{"formula": "Cu-decorated Σ9 (114)[1-10] symmetric tilt grain boundary in bcc W", "case": "segregant areal density 1.17 nm^-2", "xc": "RPBE", "remark": "the same calculation in r2SCAN missed its lab check", "ΔE_seg of the lowest-energy segregation site vs. the most stable bulk W site (negative = favourable) [eV]": -1.02}